Simulation summary

compound; case; functional; remark; result
amorphous InGaZnO4 of low density (4.75 g/cm³); Ga atom (bonded to 4 O at 1.85 to 1.88 Å), defect-free, quenched sample 5; HSE06 on r²SCAN geometries; "such values missed their lab check; a learned potential made the glass"; ⁷¹Ga quadrupole coupling constant (C_Q) 5.9 MHz
amorphous Ga2O3; "Ga atom (bonded to 4 O; 3.36 Å from the defect) at an O vacancy (charge 0; the missing O was bonded to 3 Ga; nearest metals Ga at 1.6 Å, Ga at 1.6 Å, Ga at 1.9 Å, Ga at 3.4 Å and Ga at 3.5 Å)"; r2SCAN; "such values missed their lab check; a learned potential made the glass"; "⁷¹Ga quadrupole coupling constant (C_Q) -8.6 MHz; EFG asymmetry parameter η 0.83"
amorphous indium gallium zinc oxide with an atomic ratio of In:Ga:Zn = 3:1:2; Ga atom (bonded to 4 O at 1.81 to 1.90 Å), defect-free, melt-quenched sample 6; r2SCAN; "such values missed their lab check; a learned potential made the glass"; "⁷¹Ga quadrupole coupling constant (C_Q) -16.0 MHz; EFG asymmetry parameter η 0.75"
amorphous indium gallium zinc oxide with an atomic ratio of In:Ga:Zn = 1:3:6; "Ga atom (with a share of the trapped electrons; neighbours O at 1.85, 1.90 and 1.91 Å; nearest metal Ga at 2.37 Å; 4.1 Å from the defect) at an O vacancy holding one H (charge -1; as H on metal; the missing O was bonded to 1 Ga and 3 Zn; nearest metals Ga at 1.8 Å, Zn at 1.9 Å, Zn at 2.2 Å, Zn at 2.6 Å and Zn at 3.3 Å)"; LAK on r²SCAN geometries; "such values missed their lab check; a learned potential made the glass; metals trap two of the electrons, and in HSE06 such forms are almost never as stable as charge +1"; "⁷¹Ga quadrupole coupling constant (C_Q) -24.3 MHz; EFG asymmetry parameter η 0.48"
a-Ga-Zn-O (cation ratio Ga:Zn = 2:1); "Ga atom (bonded to 4 O; 3.53 Å from the defect) at an O vacancy holding one H (charge +1; as H on metal; the missing O was bonded to 3 Ga; nearest metals Ga at 1.8 Å, Ga at 2.0 Å, Ga at 2.3 Å, Zn at 3.2 Å and Ga at 3.3 Å)"; LAK on r²SCAN geometries; "such values missed their lab check; a learned potential made the glass"; ⁷¹Ga quadrupole coupling constant (C_Q) 23.1 MHz
amorphous indium gallium zinc oxide with an atomic ratio of In:Ga:Zn = 2:2:1; "Ga atom (bonded to 5 O; 3.86 Å from the defect) at interstitial H (charge -1; as H on metal; nearest metals In at 1.7 Å, In at 3.1 Å, In at 3.2 Å, Ga at 3.4 Å and Ga at 3.5 Å)"; HSE06 on r²SCAN geometries; "such values missed their lab check; a learned potential made the glass; usually not the lowest form at this charge; includes a lasting rearrangement of the glass"; ⁷¹Ga quadrupole coupling constant (C_Q) 15.9 MHz
a-In-Ga-O (cation ratio In:Ga = 1:5); "Ga atom (bonded to 5 O; 2.36 Å from the defect) at interstitial H (charge +1; as a hydroxyl; nearest metals Ga at 2.4 Å, Ga at 2.5 Å, In at 2.5 Å, Ga at 2.8 Å and Ga at 2.9 Å)"; r2SCAN; "such values missed their lab check; a learned potential made the glass"; "⁷¹Ga quadrupole coupling constant (C_Q) 22.8 MHz; EFG asymmetry parameter η 0.32"
amorphous indium gallium zinc oxide with an atomic ratio of In:Ga:Zn = 4:1:1; Ga atom (bonded to 5 O at 1.90 to 2.00 Å), defect-free, melt-quenched sample 3; LAK on r²SCAN geometries; "such values missed their lab check; a learned potential made the glass"; ⁷¹Ga quadrupole coupling constant (C_Q) 11.3 MHz
amorphous indium gallium zinc oxide with an atomic ratio of In:Ga:Zn = 2:1:1; Ga atom (bonded to 5 O at 1.91 to 2.07 Å), defect-free, melt-quenched sample 1; r2SCAN; "such values missed their lab check; a learned potential made the glass"; "⁷¹Ga quadrupole coupling constant (C_Q) 13.4 MHz; EFG asymmetry parameter η 0.61"
amorphous indium gallium zinc oxide with an atomic ratio of In:Ga:Zn = 1:3:2; Ga atom (bonded to 5 O at 1.90 to 2.05 Å), defect-free, melt-quenched sample 1; r²SCAN with semicore states; "such values missed their lab check; a learned potential made the glass"; ⁷¹Ga quadrupole coupling constant (C_Q) 20.5 MHz
a-Ga-Zn-O (cation ratio Ga:Zn = 5:1); Ga atom (bonded to 4 O at 1.81 to 1.87 Å), defect-free, melt-quenched sample 1; HSE06 on r²SCAN geometries; "such values missed their lab check; a learned potential made the glass; the sign means little, as η is near 1"; ⁷¹Ga quadrupole coupling constant (C_Q) -11.5 MHz
amorphous indium gallium zinc oxide with an atomic ratio of In:Ga:Zn = 1:4:1; "Ga atom (bonded to 4 O; 3.26 Å from the defect) at interstitial H (charge -1; as a hydroxyl; nearest metals Ga at 2.4 Å, Ga at 2.5 Å, Ga at 2.9 Å, In at 3.1 Å and Ga at 3.3 Å)"; r2SCAN; "such values missed their lab check; a learned potential made the glass; metals trap two of the electrons, and in HSE06 such forms are almost never as stable as charge +1"; "⁷¹Ga quadrupole coupling constant (C_Q) -11.3 MHz; EFG asymmetry parameter η 0.79"